First-principles data

compound, space group, theory, result
Ca8Pd3Au2, Cmmm, DFT-r2SCAN, average volume of calcium atoms by Bader partitioning 16.6 Å^3; average volume of palladium atoms by Bader partitioning 40.2 Å^3; average volume of gold atoms by Bader partitioning 51.8 Å^3
orthorhombic GaCu11, #65, DFT-r2SCAN, average volume of copper atoms by Bader partitioning 11.6 Å^3; average volume of gallium atoms by Bader partitioning 12.5 Å^3